| Compound | Symmetry | Method | Remark | top zone-centre optical mode [cm^-1] |
|---|---|---|---|---|
| NaLi6BiO6 | R-3m | DFT-PBE | without LO-TO splitting | 572 |